{"formula": "metathesis reaction WF₆ + GeH₄ → WHF₅ + GeH₃F in the gas phase", "xc": "ωB97M-V//ωB97X-D3(BJ)", "remark": "not checked against measurements", "singlet TS enthalpy relative to isolated reactants (T = 298 K) [kJ mol⁻¹]": 138.5}